Crystal & Case & Method & Remark & Result \\
\hline
HCOOH* → COOH* + H* step on an Ru(10$\bar{1}$5) slab with 2.4 Me-amd per nm² already adsorbed & 1.69 nm² cell, Me-amd: N,N'-dimethylacetamidinate & r2SCAN+rVV10//rev-vdW-DF2 & the same calculation in rev-vdW-DF2 missed its lab check on clean surfaces' barriers; any barrier to entering the layer is left out; no saddle, as the path falls straight to the products; the top lies below the separated reactants or products & highest energy on the proposed pathway, relative to the vapour-phase reactant -0.95 eV \\
reaction Ru(Me-amd)2(CO)2* → Ru(Me-amd)(CO)2* + Me-amd* on Al-terminated RuAl(100) precovered with 22.3 Ru per nm² & 1.61 nm² cell, Me-amd: N,N'-dimethylacetamidinate & r2SCAN+rVV10//rev-vdW-DF2 & the same calculation in rev-vdW-DF2 missed its lab check on clean surfaces' barriers; the surface itself rearranges; may include the slab's own magnetism; the layer rearranges into a higher form than its reference, and a lower one may exist; the search may have missed a lower arrangement of the layer; no saddle, as the path falls straight to the products & highest energy on the proposed pathway, relative to the vapour-phase reactant -6.74 eV \\
MoO$_2$Br$_2$(a) → MoOBr$_2$(a) + O(a) on Si-terminated Mo$_3$Si(110) predosed to a coverage of 7.4 Br atoms/nm² & 1.35 nm² cell & r2SCAN+rVV10//rev-vdW-DF2 & the same calculation in rev-vdW-DF2 missed its lab check on clean surfaces' barriers; the layer rearranges into a higher form than its reference, and a lower one may exist; any barrier to entering the layer is left out; no saddle, and the path may rise further & highest energy on the proposed pathway, relative to the vapour-phase reactant 0.03 eV \\
the reaction Cl2* → 2 Cl* on Si-terminated NiSi2(111) & - & optB88-vdW//rev-vdW-DF2 & the same calculation in rev-vdW-DF2 missed its lab check; no saddle, as the path falls straight to the products; a reactant or product has no intact minimum & highest energy on the proposed pathway, relative to the vapour-phase reactant -0.35 eV \\
reaction Al(C2H5)2(Cp)* → Al(C2H5)(Cp)* + C2H5* on Al-terminated Ni2Al3(10-11) & - & RPBE//rev-vdW-DF2 & no saddle was found on the path & highest energy on the proposed pathway, relative to the vapour-phase reactant -0.18 eV \\
decomposition of WCl$_6$* to WCl$_5$* + Cl* over silicon-terminated tetragonal WSi$_2$(112) with preadsorbed hydrogen (7.2 atoms/nm²) & 1.24 nm² cell & r2SCAN+rVV10//rev-vdW-DF2 & the same calculation in rev-vdW-DF2 missed its lab check on clean surfaces' barriers; the layer rearranges into a higher form than its reference, and a lower one may exist; any barrier to entering the layer is left out; no saddle, and the path may rise further & highest energy on the proposed pathway, relative to the vapour-phase reactant -2.27 eV \\
dissociation of adsorbed O$_3$ into adsorbed O$_2$ and O on Cl-precovered Rh(211) (5.6 Cl atoms per nm²) & 1.07 nm² cell & r2SCAN+rVV10//rev-vdW-DF2 & the same calculation in rev-vdW-DF2 missed its lab check on clean surfaces' barriers; no saddle, as the path falls straight to the products; the slab's lower magnetic state isn't used; a reactant or product has no intact minimum & highest energy on the proposed pathway, relative to the vapour-phase reactant -3.09 eV \\
Ta(CH$_3$)$_3$Cl$_2$* scission to Ta(CH$_3$)$_3$Cl* + Cl* on Si-terminated TaSi$_2$ (10$\bar{1}$2) precovered by 7.9 Cl nm⁻² & 1.53 nm² cell & optB88-vdW//rev-vdW-DF2 & the same calculation in rev-vdW-DF2 missed its lab check on clean surfaces' barriers; the layer has a lower arrangement that the search missed; the surface itself rearranges; counts from the reactant's rearranged layer; the top may be too high, as its layer is in a higher form than the reactant's; may include a further rebuilding of the surface; no saddle was found on the path & highest energy on the proposed pathway, relative to the vapour-phase reactant 0.64 eV \\
H$_2$O$_2$* dissociation to 2 OH* on W(110) & - & r2SCAN+rVV10//rev-vdW-DF2 & the same calculation in rev-vdW-DF2 missed its lab check; no saddle, as the path falls straight to the products; a reactant or product has no intact minimum & highest energy on the proposed pathway, relative to the vapour-phase reactant -0.97 eV \\
reaction NiCp(NO)* → Ni(cyclo[CCHCHCHCH])(NO)* + H* on Ni-terminated δ-Ni2Si(100) (axes b < a < c) precovered with 3.8 Cl per nm² & 1.05 nm² cell & optB88-vdW//rev-vdW-DF2 & the same calculation in rev-vdW-DF2 missed its lab check on clean surfaces' barriers; the layer rearranges into a higher form than its reference, and a lower one may exist; no saddle was found on the path & highest energy on the proposed pathway, relative to the vapour-phase reactant -1.04 eV; shift in the gas-referenced energy maximum of the proposed path relative to the clean surface 0.62 eV \\
reaction CoCp(CO)2* → Co(CO)2* + (Cp)* on Co/Si-terminated CoSi(100) precovered with 2.6 N(CH3)2 per nm² & 1.56 nm² cell & RPBE//rev-vdW-DF2 & no saddle, and the path may rise further & highest energy on the proposed pathway, relative to the vapour-phase reactant 0.46 eV \\